{"compound": "AlPO₄ (aluminum phosphate)", "space_group": "Cmcm, orthorhombic", "system": "arsenic-on-phosphorus substitution (As_P), 1 in 8", "method": "optB88-vdW", "remark": "doubtful: it includes the strain energy of another functional's geometry", "ΔE_sub [eV]": 4.53}
{"compound": "B2 ruthenium aluminide", "system": "molybdenum-on-aluminum substitution (Mo_Al), 1 in 16", "method": "GGA-PBEsol", "ΔE_sub [eV]": 0.58}
{"compound": "RhIn₅", "space_group": "I4/mcm, tetragonal", "system": "lead-on-indium substitution (Pb_In) (10-fold site), 1 in 20", "method": "OFR2", "remark": "doubtful: it includes the strain energy of another functional's geometry", "ΔE_sub [eV]": 0.53}
{"compound": "SC16 gallium arsenide", "system": "tungsten-on-gallium substitution (W_Ga), 1 in 16", "method": "N12", "remark": "doubtful: it includes the strain energy of another functional's geometry", "ΔE_sub [eV]": 3.17}
{"compound": "SrIr₂Ge₂", "space_group": "I4/mmm, tetragonal", "system": "platinum-on-iridium substitution (Pt_Ir), 1 in 10", "method": "r²SCAN", "ΔE_sub [eV]": -0.12}
{"compound": "Cu2HgSnTe4", "space_group": "I-42m", "system": "Ge substituting for Hg, 1 in 4", "method": "r2SCAN+rVV10", "remark": "doubtful", "ΔE_sub [eV]": 0.88}
{"compound": "Sr₂CuO₃ (distrontium cuprate)", "space_group": "Immm, orthorhombic", "system": "silicon-on-copper substitution (Si_Cu), 1 in 5", "method": "GGA-PBEsol", "ΔE_sub [eV]": -2.80}
{"compound": "MgW₂O₆", "space_group": "Pmn2₁, orthorhombic", "system": "sulfur-on-oxygen substitution (S_O) (site 1 of 4), 1 in 24", "method": "HSE06", "ΔE_sub [eV]": 3.50}